First-principles data

Q: What does r2SCAN+rVV10 give for the etch step (*Si)GeH2(OH) → *Si(OH) + GeH2(g) (GeH2 leaving) on H/Si(111) at a coverage of one H on every top-layer Si atom (simulation box with 1.15 nm² in-plane area) (remark: its k-points omit Γ, so the gap may be too wide)?
A: The calculated energy gap Eg of the thin slab with its surface states prior to the reaction is 1.43 eV and the calculated Eg (thin slab with surface states, after the step, any gaseous product desorbed) is 1.42 eV.

Q: What does HSE06-D3(BJ)//r2SCAN+rVV10 give for the etch step (*O)2SnF2 + HF(g) + H2O(g) → (*O)SnF3···*OH + H2O(g) (HF adding across the Sn-O back bond, with H2O as the proton's relay; once the site has reacted with 1 HF; Sn in place of the reacting Si atom; the site also has a dative bond to *OH) on low-cristobalite SiO2(101) carrying 4.9 single silanol (≡Si–OH) sites per nm² (simulation box with 1.63 nm² in-plane area)?
A: The calculated energy gap Eg of the thin slab with its surface states prior to the reaction is 6.07 eV, the energy of the highest occupied state of the initial slab, referenced to vacuum is -9.27 eV, the slab LUMO energy vs. vacuum before the reaction step is -3.20 eV, the calculated Eg (thin slab with surface states, after the step, any gaseous product desorbed) is 6.66 eV, the highest occupied eigenvalue of the reacted slab, referenced to the vacuum level, with no gas-phase products present is -9.37 eV and the slab LUMO energy vs. vacuum after reaction, with any gas-phase product removed is -2.71 eV.

Q: What does HSE06-D3(BJ)//r2SCAN+rVV10 give for a neutral Pb atom on Si's site in (001)-oriented silicon with a chemisorbed hydrogen adlayer (2×1 reconstruction) (simulation box cross-sectional area: 2.36 nm2) (remark: its k-points omit Γ, so the gap may be too wide)?
A: The calculated gap of the thin slab with its surface states (with Pb in the third atomic layer (between the dimer rows)) is 1.77 eV, the highest occupied level of the slab (with Pb in the third atomic layer (between the dimer rows), relative to vacuum) is -5.21 eV, the lowest unoccupied level of the slab (with Pb in the third atomic layer (between the dimer rows), relative to vacuum) is -3.45 eV, the calculated gap of the thin slab with its surface states (with Pb in the third atomic layer (under a dimer row)) is 1.77 eV, the highest occupied level of the slab (with Pb in the third atomic layer (under a dimer row), relative to vacuum) is -5.27 eV and the lowest unoccupied level of the slab (with Pb in the third atomic layer (under a dimer row), relative to vacuum) is -3.50 eV.

Q: What does HSE06-D3(BJ)//r2SCAN+rVV10 give for the etch step (*N)3Si(NH2) + HF(g) + H2O(g) → (*N)2SiF(NH2) + *NH + H2O(g) (HF breaking the Si-N back bond, with H2O as the proton's relay) on a-Si3N4 with 4.3 NH2/nm² and 4.3 NH/nm² (at the Si atom initially coordinated to four N atoms at 1.72, 1.75, 1.77 and 1.77 Å, breaking the 1.77 Å bond, 1.16 nm² supercell) (remark: one patch of a glass that a learned potential made; one site of one small amorphous model; the surface is metastable, as it has a lower form)?
A: The calculated energy gap Eg of the thin slab with its surface states prior to the reaction is 4.34 eV, the energy of the highest occupied state of the initial slab, referenced to vacuum is -5.17 eV and the slab LUMO energy vs. vacuum before the reaction step is -0.83 eV.

Task: estimate the HSE06-D3(BJ)//r2SCAN+rVV10 result for a neutral Ga atom on Al's site in H-covered AlN(0001) (H on three top atoms in four, 1.00 nm² cell) (remark: its k-points omit Γ, so the gap may be too wide).
Answer: calculated gap of the thin slab with its surface states (with Ga in the top atomic layer (a covered site)) 4.88 eV, highest occupied level of the slab (with Ga in the top atomic layer (a covered site), relative to vacuum) -8.57 eV, lowest unoccupied level of the slab (with Ga in the top atomic layer (a covered site), relative to vacuum) -3.69 eV, calculated gap of the thin slab with its surface states (with Ga in the top atomic layer (a threefold site)) 4.47 eV, highest occupied level of the slab (with Ga in the top atomic layer (a threefold site), relative to vacuum) -8.65 eV and lowest unoccupied level of the slab (with Ga in the top atomic layer (a threefold site), relative to vacuum) -4.18 eV

Q: What does HSE06-D3(BJ)//r2SCAN+rVV10 give for the reaction O-H* + ZrCl4 → O-ZrCl3* + HCl (first ligand exchange) on hydroxylated monoclinic HfO2(001), with 7.6 bridging OH per nm² (simulation box cross-sectional area: 1.06 nm2)?
A: The calculated initial band gap Eg of the thin slab with its surface states is 5.93 eV, the energy of the slab's highest occupied state with respect to vacuum prior to reaction is -7.85 eV, the energy of the slab's lowest unoccupied state relative to the vacuum level before reaction is -1.92 eV, the calculated energy gap of the thin slab including surface states at the reaction's saddle point is 5.30 eV, the calculated post-reaction bandgap of the thin slab with surface states included and any volatile product desorbed is 5.74 eV and the position of the slab's highest filled level on the vacuum scale following the reaction and release of any volatile product is -8.71 eV.

Q: What does HSE06-D3(BJ)//r2SCAN+rVV10 give for the etch step *Al + *OH + HBr(g) → *Al-Br + H2O(g) (HBr turning OH into H2O) on AlN(0001) with OH and H2O coadsorbed on first-layer Al at fractional coverages of 0.75 and 0.25, respectively (simulation box with 1.00 nm² in-plane area) (remark: one edge is a state of the slab's back; other bonds change too; the polar slab has an unscreened field; the surface is metastable, as it has a lower form)?
A: The calculated Eg (thin slab with surface states, after the step, any gaseous product desorbed) is 3.72 eV, the highest occupied eigenvalue of the reacted slab, referenced to the vacuum level, with no gas-phase products present is -7.50 eV and the slab LUMO energy vs. vacuum after reaction, with any gas-phase product removed is -3.79 eV.

Q: What does HSE06-D3(BJ)//r2SCAN+rVV10 give for the etch step HCl(g) → Cl (on 1 Ga) + H (on 1 F) (HCl splitting its H-Cl bond, starting over Ga and O) on fluorinated β-Ga2O3(010), with 2.9 terminal F and 8.7 bridging F per nm² (1.37 nm² cell) (remark: the surface is metastable, as it has a lower form)?
A: The calculated energy gap Eg of the thin slab with its surface states prior to the reaction is 4.51 eV, the energy of the highest occupied state of the initial slab, referenced to vacuum is -9.85 eV and the slab LUMO energy vs. vacuum before the reaction step is -5.34 eV.